- O3-CrKS₂, evaluated at temperature T = 600 K: DFT (r2SCAN) 50% thermal conductivity accumulation frequency at 100 nm grain size 104 cm-1, 90% thermal conductivity accumulation frequency at 100 nm grain size 222 cm-1